Computed values

Formula  Space group  Theory  Average volume per atom [Å3/atom]
Bi3 S6 Sb1  No. 11  r2SCAN+rVV10  26
As4 Ga12 P7 Sb1  No. 8  r2SCAN+rVV10  21